Within GGA-PBEsol, orthorhombic AlZnCa2 (space group Cmcm) (remark: without LO-TO splitting) is found to have a top optical phonon of 308 cm-1.